Simulation summary

With TM, we obtain for substitutional Cl on the S site (next to 3 Sn) in S4Se4Sn3W (R3m, No. 160) (1 of 8 replaced) (remark: doubtful: it includes the strain energy of another functional's geometry) an energy of substitution of -1.15 eV.

Calculations on substitutional Au on the Pd site in BaPPd2 (I4_1/amd, No. 141) (1 of 16 replaced) with r2SCAN+SOC (remark: doubtful: it includes the strain energy of another functional's geometry) yield an energy of substitution of 0.04 eV.

With r²SCAN, we obtain for substitutional Zr on the vanadium site in karelianite (vanadium trioxide) (1 of 16 replaced) an energy of substitution of -2.07 eV.

Calculations on substitutional N on the P site (site 2 of 2) in ordered HgGeP1.5As0.5 (C2, No. 5) (1 of 12 replaced) with r²SCAN yield an energy of substitution of 1.41 eV.